Compound, System, Functional, Average DOS within approximately ±0.2 eV of the Fermi level [states/eV per atom]
tetragonal cesium superoxide (100), t_film = 6.7 Å, GGA-PBE, 2.325